First-principles data

r2SCAN+rVV10 predicts that Sn-substituted Pca2₁ HfO2, 6.25% of cation sites ((001) film at 0% biaxial strain, one quasi-random Hf30Sn2O64 cell) has a mean Bader charge of Sn of 2.60 e, a mean Bader charge of Hf of 2.73 e and a mean Bader charge of O of -1.36 e. r2SCAN+rVV10 predicts that Hf0.5Zr0.5O2 (Pbcn, SG 60) with tin at 6.25% of cation sites (clamped to the polar phase's (001) plane at -2% biaxial strain, in its own lowest orientation, one quasi-random Hf15Zr15Sn2O64 cell) has a mean Bader charge of Sn of 2.62 e, a mean Bader charge of Hf of 2.74 e, a mean Bader charge of Zr of 2.70 e and a mean Bader charge of O of -1.36 e.